DFT results

When the etch step (*O)SiF3 + H2O(g) → *OH + SiF3(OH)(g) (H2O breaking the last Si-O back bond; once the site has reacted with 2 HF) on non-crystalline SiO2 with free OH at an areal density of 1.4 nm⁻² (at the Si atom initially coordinated to three F at 1.56, 1.57 and 1.58 Å and one O at 1.59 Å, breaking the 1.59 Å bond, 1.45 nm² supercell) is calculated with transition-state theory on RPBE//r²SCAN+rVV10 (remark: r2SCAN+rVV10 missed its lab check on barriers; a higher saddle may lie on the way; one patch of a glass that a learned potential made; one site of one small amorphous model; the surface is metastable, as it has a lower form), the log10 of the forward rate per vacant site (s⁻¹) from the gas at a reactant partial pressure of 1 Torr and 25 °C is -16.6, the log10 of the forward rate per vacant site (s⁻¹) from the gas at a reactant partial pressure of 1 Torr and 250 °C is -8.9 and the log10 of the forward rate per vacant site (s⁻¹) from the gas at a reactant partial pressure of 1 Torr and 600 °C is -4.7.
We ran transition-state theory on RPBE//r²SCAN+rVV10 on the etch step (*C)3Si• + SF4(g) → (*C)3SiF + SF3(g) (the dangling bond taking F from SF4) on H/4H-SiC(0001) at a coverage of one H on every surface Si site (supercell cross-section 0.98 nm²) (remark: r2SCAN+rVV10 missed its lab check on barriers; on the hexagonally stacked one of this polytype's two terraces; semilocal DFT tends to lower or remove radicals' barriers) and found that its log10 of the forward rate per vacant site (s⁻¹) from the gas at a reactant partial pressure of 1 Torr and 25 °C is -5.8, its log10 of the forward rate per vacant site (s⁻¹) from the gas at a reactant partial pressure of 1 Torr and 250 °C is -2.2 and its log10 of the forward rate per vacant site (s⁻¹) from the gas at a reactant partial pressure of 1 Torr and 600 °C is -0.1.
We ran transition-state theory on ωB97M-V//r²SCAN+rVV10 on the reaction P(SiH3)3(g) + Cl* → P(SiH3)2* + SiH3Cl(g) (exchange with a surface group; the two bonds swap partners) at a surface Ge atom on Cl-covered Ge(001)-2×1 (2.56 nm² cell) (remark: not checked against measurements) and found that its log10 of the rate in s⁻¹ per unoccupied site for gas-phase reactant at 1 Torr crossing the barrier at 300 °C is -2.9, its log10 of the rate in s⁻¹ per unoccupied site for gas-phase reactant at 1 Torr crossing the barrier at 400 °C is -2.7, its log10 of the rate in s⁻¹ per unoccupied site for gas-phase reactant at 1 Torr crossing the barrier at 500 °C is -2.5, its log₁₀ of the first-order rate constant for reaction from the adsorbed state, in s⁻¹, at 300 °C is 5.7, its log₁₀ of the first-order rate constant for reaction from the adsorbed state, in s⁻¹, at 400 °C is 6.5 and its log₁₀ of the first-order rate constant for reaction from the adsorbed state, in s⁻¹, at 500 °C is 7.0.
We ran transition-state theory on RPBE//r²SCAN+rVV10 on the etch step (*N)3SiF + FNO(g) → (*N)2SiF2 + *N(NO) (FNO breaking the Si-N back bond) on amorphous Si3N4 with 4.3 F and 4.3 NH per nm² (at the Si that starts bonded to F at 1.58, N at 1.73, N at 1.77 and N at 1.80 Å, whose 1.77 Å bond breaks, 1.16 nm² cell) (remark: r2SCAN+rVV10 missed its lab check on barriers; a lower path may exist; its edge-sharing tetrahedra may be unusually reactive; one patch of a glass that a learned potential made; one site of one small amorphous model; the saddle may be that of another motion; the surface is metastable, as it has a lower form) and found that its log10 of the forward rate per vacant site (s⁻¹) from the gas at a reactant partial pressure of 1 Torr and 25 °C is -14.1, its log10 of the forward rate per vacant site (s⁻¹) from the gas at a reactant partial pressure of 1 Torr and 250 °C is -7.7 and its log10 of the forward rate per vacant site (s⁻¹) from the gas at a reactant partial pressure of 1 Torr and 600 °C is -4.1.
When the reaction O-Ta(NtBu)(NEt2)2* + H2O → O-Ta(NtBu)(NEt2)(OH)* + HNEt2 (co-reactant's ligand exchange; following O-H* + Ta(NtBu)(NEt2)3 → O-Ta(NtBu)(NEt2)2* + HNEt2; the grafted Ta is bonded to one O and two OH of the surface) on hydroxylated Al2O3(0001) of the α phase, with 15.3 bridging OH groups per nm² (slab area 1.37 nm² per cell) is calculated with transition-state theory on HSE06-D3(BJ)//r²SCAN+rVV10 (remark: r2SCAN+rVV10 missed its lab check on barriers; a higher saddle may lie on the way; a lower path may exist), the log10 of the gas-surface reaction rate per available site (s⁻¹) at a reactant partial pressure of 1 Torr and 100 °C is -7.4, the log10 of the gas-surface reaction rate per available site (s⁻¹) at a reactant partial pressure of 1 Torr and 200 °C is -5.4, the log10 of the gas-surface reaction rate per available site (s⁻¹) at a reactant partial pressure of 1 Torr and 300 °C is -4.1, the log10 of the gas-surface reaction rate per available site (s⁻¹) at a reactant partial pressure of 1 Torr and 400 °C is -3.2, the log10 of the first-order rate constant in s⁻¹ for barrier crossing from the adsorbed state at 100 °C is -5.8 and the log10 of the first-order rate constant in s⁻¹ for barrier crossing from the adsorbed state at 200 °C is -2.0.
We ran transition-state theory on r²SCAN+rVV10 on the reaction C3H8(g) → CH(CH3)2* + H* (dissociative adsorption; CH(CH3)2 goes to the In adatom and H to the N rest atom) at an adatom and the nearest rest atom (bare In and bare N) on clean InN(000-1)-2×2 with In adatoms (1.30 nm² cell) (remark: this method missed its lab check on barriers; a spin crossing wasn't calculated) and found that its log10 of the rate in s⁻¹ per unoccupied site for gas-phase reactant at 1 Torr crossing the barrier at 400 °C is 3.6, its log10 of the rate in s⁻¹ per unoccupied site for gas-phase reactant at 1 Torr crossing the barrier at 550 °C is 3.5, its log10 of the rate in s⁻¹ per unoccupied site for gas-phase reactant at 1 Torr crossing the barrier at 700 °C is 3.5, its log₁₀ of the first-order rate constant for reaction from the adsorbed state, in s⁻¹, at 400 °C is 11.3, its log₁₀ of the first-order rate constant for reaction from the adsorbed state, in s⁻¹, at 550 °C is 11.7 and its log₁₀ of the first-order rate constant for reaction from the adsorbed state, in s⁻¹, at 700 °C is 11.9.
We ran transition-state theory on RPBE//r²SCAN+rVV10 on the reaction AsH3(g) → AsH2* + H* (dissociative adsorption; AsH2 goes to the Ga atom and H to the As atom) at two top atoms that face each other across a trough (bare Ga and bare As) on clean GaAs (110) (periodic surface cell, 1.35 nm²) (remark: r2SCAN+rVV10 missed its lab check on barriers) and found that its log10 of the rate in s⁻¹ per unoccupied site for gas-phase reactant at 1 Torr crossing the barrier at 400 °C is -1.1, its log10 of the rate in s⁻¹ per unoccupied site for gas-phase reactant at 1 Torr crossing the barrier at 550 °C is -0.4 and its log10 of the rate in s⁻¹ per unoccupied site for gas-phase reactant at 1 Torr crossing the barrier at 700 °C is 0.1.
When the etch step (*Si)(*SiH)2Si• + CF4(g) → (*Si)(*SiH)2SiF + CF3(g) (the dangling bond taking F from CF4) on Si(110), with one H on each top Si atom (1.25 nm² cell) is calculated with transition-state theory on r²SCAN+rVV10 (remark: this method missed its lab check on barriers; semilocal DFT tends to lower or remove radicals' barriers), the log10 of the forward rate per vacant site (s⁻¹) from the gas at a reactant partial pressure of 1 Torr and 25 °C is -15.9, the log10 of the forward rate per vacant site (s⁻¹) from the gas at a reactant partial pressure of 1 Torr and 250 °C is -7.6, the log10 of the forward rate per vacant site (s⁻¹) from the gas at a reactant partial pressure of 1 Torr and 600 °C is -2.9, the base-10 logarithm of the first-order rate constant in s⁻¹ for reaction of the adsorbed reactant at 25 °C is -7.8 and the base-10 logarithm of the first-order rate constant in s⁻¹ for reaction of the adsorbed reactant at 250 °C is 1.1.